First-principles data

r2SCAN+rVV10 run on amorphous InGaZnO4 with 6.9 OH per nm², C atom (in C2H7O3Sn; bonded to 3 H and O; one of 2 alike) of the adsorbed product of the step O-Sn(OMe)3* + H2O → O-Sn(OH)(OMe)2* + MeOH (earlier: Sn(OMe)4 monomer binds at O-H and loses OMe as MeOH), coverage 0.86 per nm² (remark: one small patch, and a learned potential made the glass; the surface is metastable, as it has a lower form; the product may have lower forms) finished: C-H bond length (min) = 1.09 Å, largest bond length d(C–H) = 1.10 Å, carbon–oxygen bond length = 1.43 Å, height above the topmost non-hydrogen atom of the adsorbate-free surface = 0.1 Å
r2SCAN-D4//ωB97X-D3(BJ) run on gas-phase formation of MoO(OH)₃Cl and HCl from MoO(OH)₂Cl₂ and H₂O by protonolysis (remark: the same calculation in ωB97M-V missed its lab check on transition metals' reaction enthalpies) finished: H(products) − H(reactants) at 298 K = 18.8 kJ/mol
ωB97M-V//ωB97X-D3(BJ) run on gas-phase formation of SiBrF₃ and HF from SiF₄ and HBr by protonolysis finished: transmission coefficient κ (Eckart tunneling, highest TS, 100 °C) = 1.2, transmission coefficient κ (Eckart tunneling, highest TS, 200 °C) = 1.1, transmission coefficient κ (Eckart tunneling, highest TS, 300 °C) = 1.1, transmission coefficient κ (Eckart tunneling, highest TS, 400 °C) = 1.1
rev-vdW-DF2 run on hydroxylated (11̄02) surface of α-Al₂O₃ at OH coverages of 4.1 nm⁻² (terminal) and 4.1 nm⁻² (bridging), band of the bend of OH bonded to three Al (the lower in wavenumber of 2 such; 3 modes per cell) at the reacting site before the step O-H* + SiMe3(NMe2) → O-SiMe3* + HNMe2, 1.2 nm² surface cell (remark: not checked against measurements) finished: absolute IR intensity A per cell (E-field perpendicular to the surface) = 25 km/mol
rev-vdW-DF2 run on the reaction Ir(hfac)(CO)2(g) + chd(g) → Ir(s) + 7/6 C6H6(g) + 2 CF3CHO(g) + 2 CO(g), chd: 1,3-cyclohexadiene, hfac: hexafluoroacetylacetonate (remark: this method missed its lab check, putting depositions too far uphill) finished: electronic contribution to the reaction energy = 1.81 eV, reaction free energy ΔG(T = 200 °C, pi = 1 bar for each gas) = -0.92 eV, reaction free energy ΔG(T = 300 °C, pi = 1 bar for each gas) = -1.43 eV, reaction free energy ΔG(T = 400 °C, pi = 1 bar for each gas) = -1.94 eV
RPBE-D3//r2SCAN+rVV10 run on SiH2(NHtBu)2 adsorbed on GaN(0001), with NH2 on three in four of the top Ga atoms and NH3 on the rest, coverage 0.95 per nm², intact (remark: not checked against measurements; the slab has an unscreened polarization field) finished: energy of adsorption, negative when adsorption is favorable = -0.75 eV
rev-vdW-DF2//r2SCAN+rVV10 run on HfO₂(1̄11) (monoclinic, chlorinated surface, 9.2 Cl/nm²), reaction Hf(OH)2* + Cl* + H2O(g) → Hf(OH)3* + HCl(g) at a top Hf atom (originally bonded to 4 O and 3 Cl), 1.31 nm² supercell (remark: not checked against measurements; a state may be metastable; includes the strain of a crowded layer; may include a rearrangement of the surface) finished: reaction energy of the ligand's uptake = -0.04 eV
HSE06 ΔSCF on r2SCAN geometries run on 4H-SiC in P63mc, B on C's site next to Cl on C's site, 4H polytype, charge 0, on the C site with 4 Si at 1.88 to 1.90 Å and the C site with 4 Si at 1.89 Å, atom: B with 4 Si at 1.85 to 1.93 Å, part of the defect (remark: such values missed their lab check, which had only other elements) finished: B 1s BE shift referenced to the boron-on-silicon defect with charge -1 = -3.17 eV